When triclinic Bi4V2O11 (space group P1) is calculated with r2SCAN+rVV10, the volume per atom is 17 Å³ per atom.

When BaAlIO6 (space group P312) is calculated with DFT (r2SCAN), the volume per atom is 14 Å³ per atom.

We ran DFT (r2SCAN) on triclinic PbPd2Pa2S6 (space group P-1) and found that its volume per atom is 24 Å³ per atom.

When tetragonal LaCuZnGe2 (space group I-4m2) is calculated with DFT (r2SCAN), the volume per atom is 19 Å³ per atom.

When CuInUTe3 (space group Cmcm) is calculated with r2SCAN+rVV10, the volume per atom is 30 Å³ per atom.

We ran DFT (r2SCAN) on tetragonal ScTiPd6 (space group P4/mmm) and found that its volume per atom is 15 Å³ per atom.

When Ni5Rh6Zn (space group Immm) is calculated with DFT (r2SCAN), the volume per atom is 13 Å³ per atom.

When Li4Br3Cl (space group Pmn21) is calculated with DFT (r2SCAN), the volume per atom is 24 Å³ per atom.

When Ba4SbOTe (space group Cmcm) is calculated with r2SCAN+rVV10, the volume per atom is 36 Å³ per atom.

When rhombohedral K3TeO3F3 (space group R3) is calculated with DFT (r2SCAN), the volume per atom is 17 Å³ per atom.

When InUCl4 (space group C2/c) is calculated with r2SCAN+U, the volume per atom is 33 Å³ per atom.

When tetragonal AuGa8 (space group I4/mmm) is calculated with DFT (r2SCAN), the volume per atom is 18 Å³ per atom.

When rhombohedral Cs6ZnBr8 (space group R-3) is calculated with r2SCAN+rVV10, the volume per atom is 40 Å³ per atom.

When orthorhombic Ba2InSbS5 (space group Cmc21) is calculated with r2SCAN+rVV10, the volume per atom is 27 Å³ per atom.

When La3Pd7Ag2 (space group R-3m) is calculated with DFT (r2SCAN), the volume per atom is 20 Å³ per atom.

When monoclinic Tl2AuBr5 (space group C2/m) is calculated with r2SCAN+rVV10, the volume per atom is 31 Å³ per atom.

We ran DFT (r2SCAN) on hexagonal La2Ir12P7 (space group P-6) and found that its volume per atom is 15 Å³ per atom.

When tetragonal Ta2NbRh3 (space group P4/mmm) is calculated with DFT (r2SCAN), the volume per atom is 16 Å³ per atom.

We ran DFT (r2SCAN) on rhombohedral LiBa3TaO6 (space group R-3c) and found that its volume per atom is 16 Å³ per atom.

We ran DFT (r2SCAN) on monoclinic AgZrTeO6 (space group C2/c) and found that its volume per atom is 13 Å³ per atom.

When C20H20F4N8O10 (space group P-1) is calculated with r2SCAN+rVV10, the volume per atom is 9 Å³ per atom.

When monoclinic RbNaZrTe3 (space group C2/c) is calculated with r2SCAN+rVV10, the volume per atom is 37 Å³ per atom.

We ran r2SCAN+rVV10 on hexagonal Ba6AlSb2 (space group P-62m) and found that its volume per atom is 42 Å³ per atom.

We ran r2SCAN+rVV10 on SrGa2Bi2 (space group P2/m) and found that its volume per atom is 31 Å³ per atom.

We ran r2SCAN+U on GdYCr2O8 (space group I-4m2) and found that its volume per atom is 13 Å³ per atom.

We ran DFT (r2SCAN) on monoclinic La3Ag4In7 (space group C2/m) and found that its volume per atom is 25 Å³ per atom.

When hexagonal NdRh3Si2 (space group P6/mmm) is calculated with DFT (r2SCAN), the volume per atom is 16 Å³ per atom.

We ran DFT (r2SCAN) on monoclinic Pt4Cu3Ga2 (space group C2/m) and found that its volume per atom is 14 Å³ per atom.

When tetragonal VCr3Rh4 (space group I4/mmm) is calculated with DFT (r2SCAN), the volume per atom is 14 Å³ per atom.

We ran DFT (r2SCAN) on orthorhombic SrPd (space group Cmcm) and found that its volume per atom is 27 Å³ per atom.

When trigonal PbCrReO6 (space group P312) is calculated with r2SCAN+U, the volume per atom is 13 Å³ per atom.

When rhombohedral ScWC2 (space group R-3m) is calculated with DFT (r2SCAN), the volume per atom is 11 Å³ per atom.